Simulation summary

Task: estimate the HSE06 (relaxed in HSE06) result for one F atom replacing one O atom in a-InGaZnO4 at a reduced density of 4.75 g/cm³ (at an O site originally bonded to Ga at 1.82 Å, In at 2.06 Å, In at 2.11 Å) (remark: a learned potential made the glass; not checked against measurements; one site in one model).
Answer: Fermi level, counted upwards from the conduction band minimum, at which the ion takes two electrons and parts into a neutral O vacancy and a distant ion (charge +1) 0.18 eV